DFT results

Task: estimate the DFT-HSE06 result for Fr4K2I5Br (space group C2/m) (remark: doubtful: it includes the strain energy of another functional's geometry).
Answer: mixing enthalpy with respect to P-3m1 Fr2KI3 and P-3m1 Fr2KBr3 1.720 meV atom⁻¹